Q: What does r2SCAN give for AlHfNiPd (P6₃mc, hexagonal)?
A: The ΔH_f is -0.73 eV per atom.